Calculated properties

crystal; symmetry; system; functional; result
V2ZnN; R-3m; -; PET-OMat-S (machine-learned potential); formation energy -0.66 eV/atom
ordered BaI0.5Br1.5; P-4m2; -; HSE06; theoretical band gap 5.16 eV
Cs2ZnCl5; P4/mmm; -; optB88-vdW; "density of states within about 0.4 eV of the Fermi level 1.125 states/eV per atom; highest zone-centre vibration of the computed cell 225.1 cm⁻¹"
YScAl2N4; P2/m; (001) biaxial strain, ε = +1.2%; r2SCAN; "energy relative to the unstrained cell 4.730 meV/atom; mean in-plane stress, positive in tension 6.087 GPa"